First-principles data

DFT-r2SCAN predicts that Sr2PAt [R-3m] has a C44 of 17.68 GPa, a Voigt-Reuss-Hill Poisson ratio ν_VRH of 0.240, a polycrystalline P-wave velocity of 3.419 km s⁻¹, a polycrystalline transverse sound velocity of 2.000 km s⁻¹ and an elastic-constant Debye temperature TD of 199.8 K.
PET-OMat-S (machine-learned potential) gives ordered Mg0.2Hg0.4Zn0.4Te [I-4m2] a C44 of 21.98 GPa, a Voigt-Reuss-Hill Poisson ratio ν_VRH of 0.311, a polycrystalline P-wave velocity of 3.098 km s⁻¹, a polycrystalline transverse sound velocity of 1.623 km s⁻¹ and an elastic-constant Debye temperature TD of 167.8 K.
PET-OMat-S (machine-learned potential) gives ordered Mg0.2Zn0.8Sc [P4/mmm] a C44 of 59.09 GPa, a Voigt-Reuss-Hill Poisson ratio ν_VRH of 0.270, a polycrystalline P-wave velocity of 5.112 km s⁻¹, a polycrystalline transverse sound velocity of 2.869 km s⁻¹ and an elastic-constant Debye temperature TD of 351.6 K.
PET-MAD-S 1.6 (machine-learned potential) gives W4Mo3C7 [P-6m2] a C44 of 184.4 GPa and a Voigt-Reuss-Hill Poisson ratio ν_VRH of 0.233.
PET-OMat-S (machine-learned potential) predicts that VWRu [P4/nmm] has a C44 of 88.26 GPa, a Voigt-Reuss-Hill Poisson ratio ν_VRH of 0.328, a polycrystalline P-wave velocity of 5.344 km s⁻¹, a polycrystalline transverse sound velocity of 2.706 km s⁻¹ and an elastic-constant Debye temperature TD of 369.7 K.
DFT-PBEsol gives Fe4Pt5 [I4/mmm] a C44 of 103.0 GPa and a largest atomic spin magnetic moment of 2.887 Bohr magnetons.
PET-OMat-S (machine-learned potential) predicts that Mg3Sc3Pd2Au [P-62m] has a C44 of 32.33 GPa, a Voigt-Reuss-Hill Poisson ratio ν_VRH of 0.405, a polycrystalline P-wave velocity of 4.144 km s⁻¹, a polycrystalline transverse sound velocity of 1.659 km s⁻¹ and an elastic-constant Debye temperature TD of 206.6 K.
MACE-MPA-0 (machine-learned potential) predicts that Y4CuZn2Ga [R-3m] has a C44 of 31.68 GPa, a Voigt-Reuss-Hill Poisson ratio ν_VRH of 0.273, a polycrystalline P-wave velocity of 4.381 km s⁻¹, a polycrystalline transverse sound velocity of 2.448 km s⁻¹ and an elastic-constant Debye temperature TD of 287.4 K.